amorphous InGaZnO4 (cooled at 3 K/ps), In atom (with a share of the trapped electrons; neighbours O at 2.11, 2.26, 2.28 and 2.52 Å; nearest metal Ga at 2.64 Å; 2.87 Å from the defect) at interstitial H (charge -1; as a hydroxyl; nearest metals Ga at 2.4 Å, Ga at 2.4 Å, In at 2.6 Å, In at 2.7 Å and In at 2.9 Å) | DFT-r2SCAN (remark: not checked against measurements; a learned potential made the glass; metals trap two of the electrons, and in HSE06 such forms are almost never as stable as charge +1; without the cell's charged background, about 0.2 eV higher per unit of positive charge; with the core hole its sign may differ) | initial-state chemical shift of the In 1s binding energy from its mean in the defect-free film: 0.15 eV | initial-state In 1s core-level binding energy shift relative to the same atom in the defect-free structure: 0.17 eV